(001)-oriented SrRuO3/P4mm-BaTiO3/SrRuO3 heterostructure with RuO2-terminated electrodes under short-circuit boundary conditions, 17 cation planes thick, ending in BaO, cubic perovskite SrRuO3 strained to fit the film, abrupt single-domain model, with Pb in place of all the outermost cations at its top interface; RPBE on r²SCAN+rVV10 geometries (remark: not checked against measurements; sensitive to spin; a band edge may be pinned at the Fermi level; a band edge is near the Fermi level in r2SCAN+rVV10, so carriers may spill into the film); average electron barrier of the two contacts, poled up minus poled down 0.11 eV
clean Cu(111), Cl atom (bonded to 3 Cu of the surface) of the adsorbed product of the step SiH2Cl2 → SiH2Cl* + Cl*, coverage 1.14 per nm²; r²SCAN ΔSCF on r²SCAN+rVV10 geometries (remark: its lab check passed, but had no case like this; the product may have lower forms); EB(Cl 2p3/2) (EF = 0, calibrated to one experimental line) 198.34 eV
anatase-phase TiO2 with 1 Ti replaced by Lu and 1 O replaced by F in a cell of 8 formula units, lowest arrangement found, stress-free, space group Cmm2, the ideal anatase cell's axes a ≤ b, single domain at 0 K and fixed strain; DFT-PBEsol (remark: the same calculation in r2SCAN+rVV10 missed its lab check; the cell is polar, so this may be a frozen ferroelectric's response); isotropic average of the static dielectric tensor 75.7; static dielectric constant ε0 in the a direction 48.7; εb(0) 155; c-axis static κ 23.9
gas-phase dissociative ionization e⁻ + ZnEt → Zn⁺ + C2H5 + 2 e⁻; PBE0-D3(BJ)//ωB97X-D3(BJ) (remark: not checked against measurements); 0 K thermochemical threshold energy 9.77 eV
gaseous N2⁺, doublet, cation of: nitrogen; ωB97X-D3(BJ); ZPVE 0.147 eV; vibrational wavenumber in the harmonic approximation 2368 cm-1
reaction CH3CNCH* + O* → CH2CNCH* + OH* on the Ir(111) surface; harmonic transition-state theory on r²SCAN+rVV10//rev-vdW-DF2 (remark: the same calculation in rev-vdW-DF2 missed its lab check on barriers); log10 k_fwd (s⁻¹ per site, unit coverages) at 200 °C 1.8; log10 k_fwd (s⁻¹ per site, unit coverages) at 300 °C 3.7; log10 k_fwd (s⁻¹ per site, unit coverages) at 400 °C 5.1; common logarithm of the rate constant of the back reaction in s⁻¹ per site, at 300 °C and unit coverages 5.4
isolated Cu atom dissolved in a-SiOₓ of composition x = 1.75, mean over cells' lowest sites; DD-PBE0 on r²SCAN geometries (remark: not checked against measurements; the glass is a bond-switching model; charge or spin leaves the guest in some cells); (+/2+) CTL above the VBM 0.53 eV
isolated system of one neutral selenium atom and one neutral rhenium atom, lowest electronic state found, relative to the separate atoms; scalar-relativistic LDA (remark: not checked against measurements); interaction energy ΔE_int at 0.8 Å 511.7 eV; interaction energy ΔE_int at 0.9 Å 313.0 eV
amorphous indium-zinc oxide (1:5 In:Zn), O atom (bonded to 1 In and 3 Zn; 2.55 Å from the defect) at interstitial H (charge -1; as H on metal; nearest metals Zn at 1.6 Å, Zn at 1.7 Å, Zn at 2.7 Å, Zn at 2.7 Å and Zn at 2.8 Å); LAK on r²SCAN geometries (remark: such values missed their lab check; a learned potential made the glass; usually not the lowest form at this charge); oxygen-17 quadrupolar coupling C_Q -2.37 MHz
the aqueous cleavage of the Si-N bond of Si(NH2)3-N(SiH3)2 (a cluster model of silicon nitride) by water (helped by H2PO4⁻), 3 further explicit waters, etchant at 1 mol/L, associative path; B3LYP-D4/C-PCM (remark: this method missed its lab check; probably overstates the barrier, as another protonated group would leave first; a lower path may exist; ωB97M-V's Si-N barriers are far below those from measured etch rates); Gibbs energy change at 25 °C on going from the structure at the foot of the ωB97M-V barrier to the one at its top 102.0 kJ/mol
alpha-germanium, bismuth substitutional (Bi_Ge), charge +1, no free-carrier scattering, 1e20 defects/cm³; HSE06 (partly with r²SCAN force constants) + T-matrix and Boltzmann transport (remark: the same calculation in r2SCAN missed its lab check on dopants that give free carriers); lattice thermal conductivity at room temperature with defect scattering from the mass difference only 41.6 W m-1 K-1; lattice thermal conductivity at room temperature with defect scattering from force-constant changes only 58.0 W m-1 K-1
wurtzite AlN co-doped with Zn (4.17% of cation sites) and Hf (4.17% of cation sites), stress-free, one quasi-random Al44Zn2Hf2N48 cell; DFT-r2SCAN (remark: the same calculation in HSE06 missed its lab check); computed band gap Eg (counting any defect levels) 4.22 eV
interstitial H in amorphous In-Ga-Zn oxide (In:Ga:Zn = 3:1:1), 168-atom sample no. 4; DFT-r2SCAN (remark: a learned potential made the glass; not checked against measurements); E_mean over all O sites − E_min (lowest found), charge state +1 0.80 eV; energy scatter (1σ) over all O sites, charge +1 0.39 eV
amorphous WO3, OH coverage 4.1 nm⁻² (native WOx model), reaction O-H* + MoO2Cl2 → O-MoO2Cl* + HCl at a full inhibitor layer of (dimethylamino)trimethylsilane (bound by SiMe3(NMe2) + H* → SiC3H9* + C2H7N; 2.7 per nm²), less one molecule per cell,, 1.46 nm² cell, gas at 10 Pa; transition-state theory on HSE06-D3(BJ)//r²SCAN+rVV10 (remark: not checked against measurements; one patch of a glass that a learned potential made; with estimated vibrations); activation energy for reaction out of the adsorbed state from the Arrhenius equation at 400 °C 1.61 eV; log10 of the rate constant from the adsorbed state in s⁻¹ at 400 °C 1.2; log10 of the backward rate constant (s⁻¹) at 400 °C 9.1; log10 of the probability of reaction per gas-surface collision at 400 °C -10.3
aqueous cleavage of the Si-Ge bond of Si(OSiH3)(GeH3)2-GeH3 (a cluster model of SiGe under its native oxide) by HF, 3 further explicit waters, etchant at 1 mol/L, associative path; LC-ωPBE-D3(BJ)/SMD//B3LYP-D4 (remark: this method missed its lab check; ωB97M-V's barriers for Ge and SiGe are far above those from measured etch rates); ΔG‡ at 25 °C (maximum rise in G from the reactants or any prior minimum) 95.7 kJ/mol; log10 of the pseudo-first-order Eyring rate constant per bond in s⁻¹ at 25 °C and 1 mol/L etchant -4.0
β-silicon nitride, phosphorus-for-silicon substitution (P_Si), charge -2, spin 1/2, about C1 symmetry, nucleus: P with 2 N at 1.73 to 1.76 Å, part of the defect and with the most spin; PBEsol on HSE06 geometries (remark: this charge is never the stable one); atomic spin population (Voronoi partitioning) 0.523 electrons
Si(100)-2×1 fully covered by H–Si–Si–NH2 dimers with the same orientation along the row, reaction N-H* + SiMe3(NMe2) → N-SiMe3* + HNMe2 (SiMe3(NMe2) = (dimethylamino)trimethylsilane), 1.18 nm² cell, gas at 10 Pa; transition-state theory on rev-vdW-DF2//r²SCAN+rVV10 (remark: this method missed its lab check on sticking probabilities); activation energy for reaction out of the adsorbed state from the Arrhenius equation at 250 °C 1.18 eV; log10 of the rate constant from the adsorbed state in s⁻¹ at 250 °C -0.7; log10 of the backward rate constant (s⁻¹) at 250 °C -2.4; log10 of the probability of reaction per gas-surface collision at 250 °C -14.3
Si27C18O45H54 model of organosilicate glass (SiCOH) with a methyl-to-silicon ratio of 2:3, reaction Si-CH3 + H2 → Si-H + CH4 of one molecule with one Si-CH3 bond, at one 1.84 Å bond picked as typical, with the attacked Si bonded to 3 O and 1 C, and the leaving C to 3 H and 1 Si at angles of 110°, 110° and 111° to the bond, in the product; r²SCAN+rVV10 (remark: the glass is a bond-switching model); r(Si_attacked–H_mol) for the molecule's attacking atom 1.47 Å
reaction PhEt* + O* → cyclo[C(CHCH3)CHCHCHCHCH]* + OH* on Ru(0001), PhEt: ethylbenzene; r²SCAN+rVV10//rev-vdW-DF2 (remark: not checked against measurements); energy of reaction with all species adsorbed separately 0.09 eV
a-SiO2 in the dried state (surface concentration of free OH: 1.4/nm²) with Si sites that are strained and exposed, B2H6 adsorbed, 1.45 nm² cell; r²SCAN+rVV10 (remark: one patch of a glass that a learned potential made; the slab has a lower form); minimum adsorbate–surface H–H distance 2.00 Å; q_Bader of the adsorbed molecule 0.01 e
an O vacancy holding one H in amorphous InGaZnO4, charge +1, with H bonded to Zn at 1.65 Å, Zn at 1.67 Å, and 2.68 Å from the nearest O; DFT-r2SCAN (remark: a learned potential made the glass; this method's wavenumbers just missed their lab check); ω_max of H (harmonic) 1692 cm-1; Bader charge of H -0.43 e
one HCl molecule on free-standing monolayer h-BN with a triangular nine-atom hole (six B and three N) whose 9 rim atoms each carry one H; RPBE-D3(0) on r²SCAN+rVV10 geometries (remark: r2SCAN+rVV10 missed its lab check on the few such cases measured; the molecule can also react with the sheet); adsorption energy E_ads in the physisorbed state (negative when bound) -0.450 eV
zirconium [#194], neutral single vacancy (Va_Zr); RPBE on rescaled r²SCAN geometries (remark: not checked against measurements); ΔEf 2.04 eV; vs expt.: Zr (β (bcc), Im-3m): vacancy formation energy = 1.75 eV
isolated system of one neutral bromine atom and one neutral platinum atom, lowest electronic state found, head-on collision, by centre-of-mass energy; scalar-relativistic r²SCAN (remark: not checked against measurements); distance of closest approach r0 at E = 300 eV 0.935 Å; distance of closest approach r0 at E = 1000 eV 0.693 Å; distance of closest approach r0 at E = 3000 eV 0.511 Å
aqueous species AlCl2(H2O)–AsH2, before any attack on the bond shown by the dash; ωB97M-V/SMD//B3LYP-D4; Wiberg bond index of the Al–As bond to the leaving group 0.90; q_IAO(central Al) 0.99 e; leaving As atom charge (IAO) -0.24 e; orbital energy of the HOMO -8.731 eV; orbital energy of the possibly diffuse LUMO 0.503 eV
HCl(a) → Cl(a) + H(a) step on a tetragonal MoSi2(112) slab with Si termination and a pre-existing F adlayer of 9.7 atoms per nm², 1.24 nm² cell; RPBE//rev-vdW-DF2 (remark: not checked against measurements; the surface itself rearranges; the layer rearranges into a higher form than its reference, and a lower one may exist; may include a further rebuilding of the surface); energy of reaction with all species adsorbed separately -0.42 eV
gas-phase dissociative electron attachment e⁻ + Ge(SiMe3)Cl3 → GeCl3 + SiMe3⁻; B2GP-PLYP-D3(BJ)//ωB97X-D3(BJ) (remark: not checked against measurements); 0 K thermochemical threshold energy 2.70 eV
gas-phase dissociative electron attachment e⁻ + Mg(NH2)(NEt2) → Mg(NEt2) + NH2⁻; B2GP-PLYP-D3(BJ)//ωB97X-D3(BJ) (remark: not checked against measurements); 0 K thermochemical threshold energy 2.95 eV
bare monoclinic-phase HfO2 (-111) substrate, N atom (in C6H16NSi; bonded to 2 C and Si) of reacted SiH3(NiPr2) (split into C6H16NSi (on O) and H (on Hf)), coverage 0.76 per nm²; r²SCAN+rVV10 (remark: other products may be lower); distance from N to its nearest bonded C neighbour 1.48 Å; length of the longest nitrogen–carbon bond 1.49 Å; d_N-Si 1.73 Å; height above the topmost non-hydrogen atom of the adsorbate-free surface 2.2 Å
gas-phase dissociative electron attachment e⁻ + HfBr(NMe2)2 → Hf(NMe2)2⁻ + Br; ωB97M-V//ωB97X-D3(BJ) (remark: not checked against measurements); 0 K thermochemical threshold energy 4.48 eV
alpha-Al2O3 [R-3c], Sb on Al's site, net spin 1 μB at charge -3 and 0 μB at charge -4, in a metastable form at charge -3; DFT-r2SCAN (remark: one charge is never the lowest (negative U); an unsure charge correction; the carrier changes its orbital on the way; such barriers missed their lab check, and real ones can be far lower); classical electron capture barrier at charge -3 from the configuration coordinate diagram 0.13 eV; nonradiative electron capture barrier in the Marcus approximation, charge state -3 before capture 0.12 eV
aqueous cleavage of the Si-O bond of Si(OH)3-OPO(OH)2 (a cluster model of phosphosilicate glass) by water (helped by H3PO4), 3 further explicit waters, etchant at 1 mol/L, an alternative to the lowest path found, associative path; ωB97M-V/C-PCM//B3LYP-D4 (remark: this method missed its lab check); ΔG‡ at 25 °C (maximum rise in G from the reactants or any prior minimum) 69.3 kJ/mol